Calculated properties

With DD-r²SCANH with spin-orbit coupling, we obtain for 3R-Lu2CCl2 a calculated bandgap energy of 2.04 eV.
With r²SCAN, we obtain for MnNi2Cd in Fm-3m, No. 225 a calculated bandgap energy of 0.00 eV.
Calculations on Li3MgMn2N3 in Imm2 with r²SCAN+rVV10 yield a net spin moment of 0.00 μ_B/atom.
With r²SCANh, we obtain for KMgAs in P4/nmm, No. 129 a formation energy of -0.87 eV atom⁻¹.
With G0W0 from r²SCAN, we obtain for Ra3In2O5Cl2 in I4/mmm, No. 139 (start: r²SCAN) a minimum over k of Ec(k) − Ev(k) in r2SCAN-based G0W0 of 3.59 eV and a minimum direct gap minus fundamental gap from G0W0 on top of r2SCAN of 0.74 eV.
With r²SCAN+rVV10, we obtain for RbHgCl3 in Pm-3m, No. 221 a K0 of 37 GPa.
With HSE06, we obtain for Be2GaAlO5 in C2, No. 5 a calculated bandgap energy of 6.44 eV.
With r²SCAN, we obtain for Y2NiAl4Si2 in I4/mmm a K0 of 101 GPa.
Calculations on Sr2VSiO6 in Fm-3m with r²SCAN (remark: the magnetic order is undecided) yield a maximum local moment m_max of 0.77 Bohr magnetons, a magnetic polarization J of 0.11 T, an unsigned degree of spin polarisation at EF of 100 % and a lowest energy among non-FM spin configurations, referenced to FM of 0.0 meV per magnetic atom.
With HSE06 under pressure (with r²SCAN's cells and pressures), we obtain for Cs2InGaF6 in Fm-3m a dE_g/d ln V of the lowest direct gap (HSE06) of 2.51 eV.
Calculations on Ca2Be2ZrN4 in P2_1/c, No. 14 with r²SCAN yield a cell volume per atom of 11.6 A^3/atom.
Calculations on L12 MnPt3 (double counting: fixed, kelvin: 600) with PBEsol+DMFT at 600 K with a fixed double counting, paramagnetic yield an Eg (DMFT, paramagnetic) of 0.0 eV, a largest long-lived local moment along one axis in paramagnetic DMFT of 4.0 Bohr magnetons and a largest equal-time local moment along one axis in DMFT of 4.07 Bohr magnetons.
Calculations on ZnOs2O6 in P42/mnm (no spin) with r²SCAN yield a cell volume per atom of 10.7 A^3/atom.
With GGA-PBE, we obtain for Cs3OI in P6_3/mmc, No. 194 a cell volume per atom of 43.9 A^3/atom.
With r²SCAN, we obtain for Rb2SF6 in C2/m a formation energy of -2.27 eV atom⁻¹.
With r²SCAN, we obtain for SmCrC2 in Amm2, No. 38 (remark: 4f moments left out) a maximum local moment m_max of 2.13 Bohr magnetons, a magnetic polarization J of 0.00 T, an unsigned degree of spin polarisation at EF of 0.0 % and a lowest energy among non-FM spin configurations, referenced to FM of -81.1 meV per magnetic atom.
Calculations on Tc2Be3Zn in P6_3/mmc, No. 194 with r²SCAN yield a net spin moment of 0.00 μ_B/atom.
Calculations on Ba3Fe2RuO9 in R3m, No. 160 with r²SCAN yield a calculated Eg^dir of 0.79 eV.
With r²SCAN+D4, we obtain for AsClF6 in P1 a volumetric mass density of 2.90 g/cm3.
Calculations on Na5GaSe4 in P2_1/m, No. 11 with GGA-PBE yield a net spin moment of 0.00 μ_B/atom.
Calculations on Hg2SiTe4 in I-4, No. 82 with r²SCAN+rVV10 yield a cell volume per atom of 32.0 A^3/atom.
With r²SCAN, we obtain for Ti2MnCu in P4/mmm, No. 123 a net spin moment of 0.00 μ_B/atom.
With r²SCAN, we obtain for EuSb2O4I in P4/mmm, No. 123 a cell volume per atom of 17.9 A^3/atom.
With GGA-PBE, we obtain for K2PtO2 in Immm a volumetric mass density of 5.90 g/cm3, an E_hull (compound itself excluded from the hull) of 3 meV per atom and a cohesive energy Ec of 3.74 eV atom⁻¹.
Calculations on Li3GaAs2 in Pn-3m, No. 224 with r²SCAN yield a net spin moment of 0.00 μ_B/atom.
With r²SCAN+rVV10, we obtain for Na6MgSe4 in P63mc a cell volume per atom of 24.7 A^3/atom.
With r²SCAN, we obtain for SrNb2O6 in Amm2 (element: Li) an average binding energy of interstitial Li of 1.56 eV atom⁻¹, an average Li insertion potential vs. Li metal of 1.56 V, a volumetric strain ΔV/V0 due to filling with Li of 3.1 %, an energy of the Li-filled structure relative to competing phases of 46 meV per atom and a strain ε_max after filling with Li of 1.7 %.
Calculations on EuRe2 in P6_3/mmc, No. 194 with r²SCAN yield a K0 of 186 GPa.
Calculations on MgC2 in P4_2/mnm, No. 136 with GGA-PBE yield a cell volume per atom of 12.9 A^3/atom.
With r²SCAN, we obtain for UCr2Si2C in P4/mmm, No. 123 a maximum local moment m_max of 1.82 Bohr magnetons, a magnetic polarization J of 0.00 T, an unsigned degree of spin polarisation at EF of 0.0 % and a lowest energy among non-FM spin configurations, referenced to FM of -28 meV per magnetic atom.
Calculations on RbLiHfF6 in F-43m with GGA-PBE yield a volumetric mass density of 4.33 g/cm3, an E_hull (compound itself excluded from the hull) of 29 meV per atom and a cohesive energy Ec of 5.15 eV atom⁻¹.
Calculations on SrNiOsO6 in P312, No. 149 (element: Li) with r²SCAN+U yield an average binding energy of interstitial Li of 2.84 eV atom⁻¹, an average Li insertion potential vs. Li metal of 2.84 V, a volumetric strain ΔV/V0 due to filling with Li of 4.8 %, an inserted Li per f.u. of 1 and an energy of the Li-filled structure relative to competing phases of 77 meV per atom.